Computed values

Lu2Fe2O3Se2 (I4/mmm); r²SCAN (remark: doubtful); formation energy from the elements -2.2 eV/atom
RuWO5 (Amm2); WC (remark: doubtful: it includes the strain energy of another functional's geometry); formation energy from the elements -1.6 eV/atom